DFT results

Compound; Symmetry; System; Method; Integrated spin density summed over all Hf sites [electrons]; Integrated spin density summed over all La sites [electrons]; Integrated spin density summed over all Li sites [electrons]; Integrated spin density summed over all O sites [electrons]
monoclinic HfO2; P21/c; La_Hf-Li_i pair, charge +1, spin 1/2, about C1 symmetry; DD-PBE0 on HSE06 geometries; -0.03; 0.01; 0.00; 1.02